HSEsol run on BaSrCrO₄(110) slab [No. 11], t_film = 8.0 Å finished: theoretical band gap E_g = 2.8 eV
r2SCAN meta-GGA run on L10 NbIr, substitutional nickel impurity at the iridium site (Ni(Ir)), substitution level 1/16 finished: lattice constant a = 2.853 Å, lattice constant c = 3.870 Å, mean dopant-site bond length (CN = 12) = 2.799 Å, atomic volume change ΔΩ/Ω_0 = -0.584 %
SOGGA run on Nb₅Te₄(101) slab [No. 87], t_film = 3.4 Å (remark: doubtful: it includes the strain energy of another functional's geometry) finished: surface energy = 1.4 J/m²
r2SCAN meta-GGA run on TaNb2MoCo8 [P-4m2], V substituting for Nb, 1 in 4 (remark: doubtful: the cells may be in different spin or electronic states, so their differences needn't come from the stated change) finished: energy of substitution = -2.3 eV
PET-OMat-S (machine-learned potential) run on SrScAgSSe₂ [No. 63] finished: incompressibility = 51 GPa
HSE06 hybrid DFT run on wurtzite-derived Mg₂SbN₃(110) slab, t_film = 10.2 Å finished: average nearest-neighbor distance = 1.973 Å, film thickness t from the outermost nuclear positions = 8.555 Å, minimum nearest-neighbour distance = 1.901 Å
GGA-PBEsol run on Ca₂PtAl₃ [No. 194], neutral aluminum antisite on the platinum site (Al(Pt)), supercell size: 36 atoms finished: density of states within about 0.4 eV of the Fermi energy = 0.370 states/eV per atom
r2SCAN meta-GGA run on VPd₃Cu₂(110) slab [No. 123], t_film = 11.6 Å finished: surface energy = 1.9 J/m²
HSE06 hybrid DFT run on Cd4HgS4Se [R3m] finished: enthalpy of formation = -0.7 eV per atom
r2SCAN meta-GGA run on ordered Sn₀.₁Si₀.₉ [No. 8] finished: lattice constant a = 6.799 Å, cell parameter along the b axis = 19.63 Å, lattice constant c = 3.921 Å
MACE-MPA-0 (machine-learned potential) run on Fe₅AlSi₄ [No. 123] finished: volume per atom = 10 Å³/atom
GGA-PBEsol run on Al₂GeSe(110) slab [No. 122], t_film = 4.1 Å finished: CBM depth below vacuum = 3.9 eV